Computed values

Formula, Functional, Shortest interatomic distance to Ag at the top of the lowest hopping barrier [Å], "Adatom height at the transition state of the easiest hop, relative to the clean surface's outermost atom [Å]", Bader charge at the transition state of the lowest-barrier hop [e], "Adatom local spin magnetic moment, magnitude, by Hirshfeld analysis at the saddle of the minimum-barrier hop [μ_B]"
isolated Cu adatom on Ag(100), r2SCAN+rVV10, 2.45, 1.87, 0.03, 0.00